First-principles data

compound; symmetry; case; functional; remark; result
bare Cu(110); -; 1.08 nm² cell; r2SCAN+rVV10; -; electron work function 4.54 eV
orthorhombic nickel silicide NiSi; Pnma, #62; freestanding (100) thin film (t = 0.77 nm), 12 atomic layers, both faces Si-terminated and cut 0.87 Å above the next Ni layer, with 5.4 Cl atoms/nm² adsorbed in an ordered layer on the top face; r²SCAN; this method missed its lab check on elements' work functions; work function Φ averaged over both faces 4.80 eV
initially bare Ir(111), after adsorbing 5.2 S per nm²; -; 0.76 nm² cell; rev-vdW-DF2//r2SCAN+rVV10; r2SCAN+rVV10 missed its lab check on level shifts; "WF 5.15 eV; work function change relative to the unmodified surface -0.61 eV"
hexagonal Ru; P63/mmc, #194; freestanding [10-10]-oriented nanowire, 0.47 nm in diameter,, 6 atoms per repeat; r²SCAN; "this method missed its lab check on elements' work functions; magnetic here, unlike the bulk, perhaps spuriously"; work function Φ 4.14 eV
pseudomorphic Mg/Ta(100); -; 2 monolayers; r2SCAN+rVV10; -; "WF 3.62 eV; shortest bond from the contact layer to a substrate Ta atom 3.00 Å; magnitude of the Hirshfeld spin moment per top-layer atom 0.00 Bohr magnetons"
CoSi2; Fm-3m; free-standing 1.88 nm thick (110) film, 10 atomic layers; RPBE on rescaled r2SCAN geometries; this method missed its lab check on elements' work functions; work function Φ 4.75 eV
Pt; Fm-3m; free-standing 0.78 nm thick (100) film, 4 atomic layers; r2SCAN on rescaled PBEsol geometries; this method missed its lab check on elements' work functions; work function Φ 5.72 eV
pseudomorphic Rh/Hf(0001); -; 1 monolayer; r2SCAN+rVV10; the slab's magnetism may be an artefact; "WF 4.24 eV; shortest bond from the contact layer to a substrate Hf atom 2.54 Å; magnitude of the Hirshfeld spin moment per top-layer atom 0.00 Bohr magnetons; εd − EF (top layer) -1.53 eV"
H/Al(111) with 29.0 H atoms nm⁻² adsorbed on the originally clean surface; -; 0.83 nm² cell; RPBE//r2SCAN+rVV10; "a rebuilt layer, which a real surface needn't reach; r2SCAN+rVV10 missed its lab check on level shifts"; "WF 3.92 eV; work function change relative to the unmodified surface -0.10 eV"
Ti grown pseudomorphically on clean WC(0001) with W termination; -; 1 monolayer; r2SCAN+rVV10; -; "WF 4.05 eV; shortest bond from the contact layer to a substrate W atom 2.72 Å; net atomic charge from Bader analysis, per first-layer atom 0.45 e; magnitude of the Hirshfeld spin moment per top-layer atom 1.25 Bohr magnetons; εd − EF (top layer) 1.34 eV"
Al3Sc; Pm-3m; free-standing 2.36 nm thick (111) film, 10 atomic layers; r²SCAN; this method missed its lab check on elements' work functions; work function Φ 4.37 eV
initially bare Mo(110), after adsorbing 1.2 Br per nm²; -; 0.84 nm² cell; r2SCAN+rVV10; this method missed its lab check on level shifts; "WF 4.53 eV; work function change relative to the unmodified surface -0.13 eV"
pseudomorphic Re/Cu(111); -; 1 monolayer; r2SCAN+rVV10; -; "WF 5.78 eV; shortest bond from the contact layer to a substrate Cu atom 2.66 Å; net atomic charge from Bader analysis, per first-layer atom -0.02 e; magnitude of the Hirshfeld spin moment per top-layer atom 0.00 Bohr magnetons; εd − EF (top layer) -1.17 eV"
CH3O overlayer on IrAl(110) with both Al and Ir exposed; -; 1.02 nm² cell; rev-vdW-DF2; the surface itself rearranges; "work function of the adsorbate-covered surface at 6.8 per nm² 3.30 eV; adsorbate Bader charge, averaged over the adlayer, at 6.8 adsorbates/nm² -0.81 e; work function of the adsorbate-covered surface at 7.8 per nm² 2.99 eV; adsorbate Bader charge, averaged over the adlayer, at 7.8 adsorbates/nm² -0.81 e; work function of the adsorbate-covered surface at 8.8 per nm² 3.35 eV; adsorbate Bader charge, averaged over the adlayer, at 8.8 adsorbates/nm² -0.82 e"
adsorbed NH3 layer on Mo–N-terminated β-phase Mo2N(001); -; 1.08 nm² cell; rev-vdW-DF2; -; "work function of the adsorbate-covered surface at 7.4 per nm² 2.50 eV; adsorbate Bader charge, averaged over the adlayer, at 7.4 adsorbates/nm² -0.11 e; work function of the adsorbate-covered surface at 8.3 per nm² 2.46 eV; adsorbate Bader charge, averaged over the adlayer, at 8.3 adsorbates/nm² -0.12 e"
initially bare Rh(111), after adsorbing 4.0 H per nm²; -; 0.75 nm² cell; rev-vdW-DF2//r2SCAN+rVV10; "r2SCAN+rVV10 missed its lab check on level shifts; r2SCAN+rVV10's magnetism here may be an artefact"; "WF 5.48 eV; work function change relative to the unmodified surface 0.03 eV"